{"formula": "PdZrSi", "sg": "Pnma, no. 62", "xc": "PBEsol", "isotropic shear modulus μ (Hill approximation) [GPa]": 99.69, "aggregate Young's modulus Y (VRH) [GPa]": 251.7, "isotropic Poisson ratio (VRH)": 0.263, "isotropic aggregate VP [km s⁻¹]": 6.313, "speed of sound (shear waves, polycrystal) [km s⁻¹]": 3.582, "ΘD (elastic) [K]": 469.8}
{"formula": "BiCoMgK₃O₆", "sg": "C2, no. 5", "xc": "r2SCAN", "volume [Å^3/atom]": 13.6}
{"formula": "Ba₂H₃I", "sg": "P3̄m1, no. 164", "xc": "PBEsol", "formation energy from the elements [eV per atom]": -0.99}
{"formula": "NbVMo", "sg": "P3m1", "xc": "SevenNet-l3i5 (machine-learned potential)", "formation energy from the elements [eV per atom]": -0.09}
{"formula": "CdCa₄SrSe₆", "sg": "C2/m, no. 12", "xc": "r2SCAN", "remark": "without LO-TO splitting", "top zone-centre optical mode [cm^-1]": 234}
{"formula": "Rh2Sn3Ge", "sg": "Fmm2", "xc": "r2SCAN", "remark": "without LO-TO splitting", "top zone-centre optical mode [cm^-1]": 239}
{"formula": "ZnHgBe₂Se₄", "sg": "Cm, no. 8", "xc": "r2SCAN", "volume [Å^3/atom]": 21.4}
{"formula": "Sn₂Se", "sg": "P6₃/mmc, no. 194", "xc": "vdW-DF3-opt1", "theoretical bandgap energy [eV]": 0.00}
{"formula": "zinc-blende MgSe", "xc": "PBEsol on HSE06 bands with spin–orbit coupling", "300 K electron mobility averaged over x, y and z [cm² V⁻¹ s⁻¹]": 313.7, "μh (300 K, directional average) [cm² V⁻¹ s⁻¹]": 15.13}
{"formula": "Cu₂NaPSe₂S₂", "sg": "Fmm2, no. 42", "xc": "LDA", "formation energy from the elements [eV per atom]": -0.46}
{"formula": "Zn₂HgCd₅Se₈", "sg": "P3m1, no. 156", "xc": "Stillinger-Weber (force field)", "bulk elastic modulus [GPa]": 57}
{"formula": "Rb2H2S", "sg": "I4/mmm", "xc": "LDA", "volume [Å^3/atom]": 21.0}
{"formula": "HgCa₂NAs", "sg": "P4/mmm, no. 123", "xc": "PBEsol", "volume [Å^3/atom]": 19.9}
{"formula": "VCa₂O₃", "sg": "Immm, no. 71", "xc": "HISS", "remark": "doubtful", "harmonic mean of the directional hole effective masses [m_0]": 5.908}
{"formula": "ZrHfGe₂O₈", "sg": "Cmmm, no. 65", "xc": "r2SCAN+SOC", "electron band mass [m_0]": 0.39}
{"formula": "γ′-AlNi₃", "case": "+3.6% equibiaxial strain in (110)", "xc": "HSE06", "volume [Å^3/atom]": 11.7}
{"formula": "Zn₂Hg₂BeSe₅", "sg": "I4̄m2, no. 119", "case": "under uniaxial strain of +2.4% in the [100] direction, other dimensions fixed", "xc": "r2SCAN", "minimum optical phonon frequency ω_min at the Γ point (imaginary modes negative) [cm^-1]": 22.78}
{"formula": "Ga₂AgLiS₄", "sg": "I4̄2m, no. 121", "case": "+2.4% equibiaxial strain in (001), other strain components zero", "xc": "r2SCAN", "theoretical bandgap energy [eV]": 1.69}
{"formula": "PbSbNO₂", "sg": "Ima2, no. 46", "xc": "LDA", "remark": "doubtful: the gap is so narrow that the bands may be inverted", "harmonic mean of the directional hole effective masses [m_0]": 0.484}
{"formula": "MnTe", "sg": "Cmc21", "experiment": "MnTe (NiAs type, P63/mmc): optical gap 1.3 eV (bulk, p-d transition)", "xc": "HSE06", "theoretical bandgap energy [eV]": 2.81}
{"formula": "VNb₄N₅", "sg": "Amm2, no. 38", "xc": "PBEsol", "formation energy from the elements [eV per atom]": -1.30}
{"formula": "Se₃S", "sg": "P1, no. 1", "xc": "HSE06+D3", "ρ_calc [g/cm3]": 3.620, "mean nearest-neighbor separation [angstrom]": 2.200, "mean shortest distance from S to any other atom [angstrom]": 2.140, "mean shortest distance from Se to any other atom [angstrom]": 2.220}
{"formula": "TaCa₃N₃", "sg": "Cmcm, no. 63", "xc": "SG4", "electron band mass [m_0]": 0.70}
{"formula": "Zn₃BeTe₄", "sg": "P4̄3m, no. 215", "case": "-3% equibiaxial strain in (001)", "xc": "BLYP+D3(BJ)-ATM", "strain energy [meV/atom]": 11.54, "average in-plane normal stress (+ tensile, − compressive) [GPa]": -2.424}
{"formula": "LaIr2Ga2", "sg": "I4/mmm", "xc": "HSE06", "remark": "doubtful: it includes the strain energy of another functional's geometry", "formation energy from the elements [eV per atom]": -0.87}
{"formula": "beta-Si₃N₄", "case": "-0.75% strain applied along the [112̄0] axis", "experiment": "unstrained Si3N4 (P63/m): static permittivity 7.9 (ceramic, hot-pressed, at 10 GHz)", "xc": "PBEsol", "static dielectric constant": 8.3}
{"formula": "LaSr₂Ba", "sg": "P4/mmm, no. 123", "xc": "r2SCAN", "ΘD (elastic) [K]": 126.0}
{"formula": "Pb₃GaHf₂", "sg": "P4̄m2, no. 115", "case": "at 3 gigapascals", "xc": "HSE06", "density of states within about 0.2 eV of the Fermi energy [states/eV per atom]": 0.556}
{"formula": "Ba₄AsTe₂I", "sg": "I4/mmm, no. 139", "xc": "PBEsol", "electron band mass [m_0]": 0.32}
{"formula": "PdLi₅", "sg": "P6̄2m, no. 189", "xc": "vdW-DF3-opt2", "formation energy from the elements [eV per atom]": -0.19}
{"formula": "Ga3AlN2Sb2", "sg": "Cmm2", "xc": "PBEsol", "volume [Å^3/atom]": 18.4}
{"formula": "tetragonal SiS₂", "sg": "I4̄2d, no. 122", "case": "+1.6% equibiaxial strain in (001), other strain components zero", "xc": "PBEsol", "strain energy [meV/atom]": 1.444, "average in-plane normal stress (+ tensile, − compressive) [GPa]": 0.754}